Computed values

LaSc2Zn (P4/mmm) was studied in r²SCAN, where its D(E) averaged from about 0.2 eV below to about 0.2 eV above EF equals 1.179 states/eV per atom, its orientationally averaged unscreened plasma frequency equals 3.715 eV, its intraband plasma frequency ωp (E ∥ ab) equals 4.082 eV, its intraband plasma frequency ωp (E ∥ c) equals 2.843 eV, its orientationally averaged ρλ figure of merit equals 13.54 10⁻¹⁶ Ω m² and its resistivity–mean free path product in the basal plane equals 11.92 10⁻¹⁶ Ω m². Within WC, Au5Ni (P4/mmm) is found to have a D(E) averaged from about 0.2 eV below to about 0.2 eV above EF of 0.469 states/eV per atom. NiPd2Ta (P4/mmm) was studied in LDA, where its D(E) averaged from about 0.2 eV below to about 0.2 eV above EF equals 1.627 states/eV per atom, its mean carrier speed at the Fermi energy equals 1.950 10⁵ m/s and its largest atomic spin magnetic moment equals 0.000 μ_B. Within HSEsol, CaSi2Y (Amm2) is found to have a D(E) averaged from about 0.2 eV below to about 0.2 eV above EF of 0.441 states/eV per atom and a mean carrier speed at the Fermi energy of 4.248 10⁵ m/s. rock-salt CTi was studied in PBEsol, where its D(E) averaged from about 0.2 eV below to about 0.2 eV above EF equals 0.148 states/eV per atom. Within WC+SOC, TiPd2 (I4/mmm) (+3% uniaxial strain along [100], other dimensions held) is found to have a D(E) averaged from about 0.2 eV below to about 0.2 eV above EF of 0.711 states/eV per atom and a mean carrier speed at the Fermi energy of 3.099 10⁵ m/s. Pd8STe (P-4) (biaxial ε∥ = -1.6%, (001) plane) was studied in HSE06, where its D(E) averaged from about 0.2 eV below to about 0.2 eV above EF equals 0.338 states/eV per atom, its strain energy Es equals 3.794 meV/atom and its mean in-plane stress σ∥ (positive = tensile) equals -2.355 GPa. Within mTASK, Ge3Pt2S2Se3 (R3m) (P = 0.5 GPa) is found to have a D(E) averaged from about 0.2 eV below to about 0.2 eV above EF of 0.340 states/eV per atom. Within r2SCAN+SOC, Mo2Ta3 (I4/mmm) is found to have a D(E) averaged from about 0.2 eV below to about 0.2 eV above EF of 0.858 states/eV per atom. Within rVV10, Nb2RhV (P4/mmm) is found to have a D(E) averaged from about 0.2 eV below to about 0.2 eV above EF of 0.954 states/eV per atom and a mean carrier speed at the Fermi energy of 2.850 10⁵ m/s. Within LDA, N3Nb2V4 (C2) is found to have a D(E) averaged from about 0.2 eV below to about 0.2 eV above EF of 0.540 states/eV per atom. Within HSE06, AuInSn (P4/nmm) is found to have a D(E) averaged from about 0.2 eV below to about 0.2 eV above EF of 0.340 states/eV per atom.